{"formula": "SrAg2SnO4", "sg": "C2/m", "xc": "r²SCAN", "E_form [eV per atom]": -1.53}
{"formula": "V2OCl4", "sg": "#52", "xc": "r²SCAN+U+rVV10", "E_form [eV per atom]": -1.65}
{"formula": "CaVHSiO4", "sg": "#15", "xc": "r²SCAN+U", "E_form [eV per atom]": -2.65}
{"formula": "PtSi2O6", "sg": "#147", "xc": "r²SCAN", "E_form [eV per atom]": -2.17}